With r2SCAN+rVV10, we obtain for a surface Mo atom (bonded to H and 10 Mo; level with the adsorbate-free surface's top heavy atom; one of 2 alike) beside reacted BuSH (split into C4H9S (on Mo) and H (on Mo)) on pristine Mo(110) (surface coverage 0.89 nm⁻²) (remark: other products may be lower) a molybdenum–hydrogen bond length of 2.05 Å, a shortest Mo-Mo bond distance of 2.67 Å and a Mo-Mo bond length (max) of 3.14 Å.